Within r2SCAN meta-GGA, rhombohedral chromium gallium hafnium selenide Cr3GaHfSe8 (No. 160) (all spins aligned parallel) is found to have a net moment of 0.69 μB per atom.